Task: estimate the r2SCAN+rVV10 result for a tetragonal ZrO<sub>2</sub>(100)/AlAsO<sub>4</sub>(01-12) stack.
Answer: shortest distance across the interface 1.69 Å

Q: What does r2SCAN+rVV10 give for P4/nmm SrHBr(001) on Fd-3m Si(100)?
A: The shortest distance across the interface is 2.60 Å and the dipole-induced potential shift at the interface is -0.707 eV.

Task: estimate the r2SCAN+rVV10 result for a Ta<sub>2</sub>C(01-11)/SrS(100) stack.
Answer: shortest distance across the interface 2.64 Å and dipole-induced potential shift at the interface 2.56 eV

Task: estimate the r2SCAN+rVV10 result for a Rh(100)/AlGaN<sub>2</sub>(010) [wurtzite (10-10)] stack.
Answer: shortest distance across the interface 2.08 Å and dipole-induced potential shift at the interface 0.317 eV